Simulation summary

crystal; space group; system; functional; remark; result
tetragonal (P42/nmc) ZrO₂ co-doped with Al on 6.25% and Si on 3.12% of the cation sites, with compensating vacancies on 1.56% of the O sites; -; zero pressure, one Zr₂₉Al₂SiO₆₃ SQS; r2SCAN+rVV10; "not checked against measurements; the tetragonal cell is distorted, and is tetragonal only on average"; "minimum pseudocubic lattice parameter 5.067 angstrom; intermediate edge length of the pseudocubic cell 5.070 angstrom; longest pseudocubic axis 5.175 angstrom"
Ti; P63/mmc; C trapped at a vacancy, C next to 6 Ti, including the vacancy's formation, C taken from diamond; r2SCAN+rVV10 on rescaled r2SCAN geometries; "not checked against measurements; a site further from the vacancy may bind it more"; solution energy without ZPE correction 0.51 eV